DFT results

the gas-phase insertion VOCl3 + SiF2 → VO(SiClF2)Cl2 by ωB97X-D3(BJ) (remark: a species has a lower, rearranged form) → ΔrS(298 K, 1 bar) -158.0 J/(mol K), ΣZPE(products) − ΣZPE(reactants) 6.4 kJ mol⁻¹
Nb(CH2)(CH3)2Cl2 + H2O abstraction channel of the gas-phase Nb(CH3)3Cl2 + OH reaction by ωB97X-D3(BJ) (remark: a species has a lower, rearranged form) → ΔrS(298 K, 1 bar) 18.7 J/(mol K), ΣZPE(products) − ΣZPE(reactants) -0.6 kJ mol⁻¹
homogeneous gas-phase protolytic reaction between SiCl(CH3)3 and PH3 producing CH3SiCl(CH3)PH2 and CH4 by ωB97X-D3(BJ) → ΔrS(298 K, 1 bar) -1.2 J/(mol K), ΣZPE(products) − ΣZPE(reactants) 5.2 kJ mol⁻¹
Ir(acac)(CO)2 + Al(CH3)2Cl → IrCl(CO)2 + Al(acac)(CH3)2 (gas phase), acac: acetylacetonate by ωB97X-D3(BJ) → ΔrS(298 K, 1 bar) 8.4 J/(mol K)
the gas-phase protolysis B(CH3)2(NH2) + NH3 → B(CH3)(NH2)2 + CH4 by ωB97X-D3(BJ) → ΔrS(298 K, 1 bar) -9.0 J/(mol K), ΣZPE(products) − ΣZPE(reactants) 0.3 kJ mol⁻¹
gas-phase protolysis Si(CH3)(N(CH3)2)(OCH3)2 + CH3OH → Si(N(CH3)2)(OCH3)3 + CH4 by ωB97X-D3(BJ) → ΔrS(298 K, 1 bar) -30.0 J/(mol K), ΣZPE(products) − ΣZPE(reactants) -0.6 kJ mol⁻¹